DFT results

r2SCAN predicts that PdPtNi₆ (Cm) has a magnetization M of 0.70 μ_B/atom.

r2SCAN gives CuCo₃WTa (R3m) a magnetization M of 1.07 μ_B/atom.